DFT results

| compound | space group | functional | formation energy from the elements [eV per atom] |
|---|---|---|---|
| tetragonal ZrMoSe | P4/nmm, tetragonal | DFT (r2SCAN) | -0.8 |
| ZnBe2Te3 | Cmc21 | r²SCAN+rVV10 | -0.5 |
| tetragonal MgTi3C2N2 | I4/mmm, tetragonal | DFT (r2SCAN) | -1.2 |
| tetragonal V2RuPd | P4/nmm, tetragonal | DFT (r2SCAN) | -0.3 |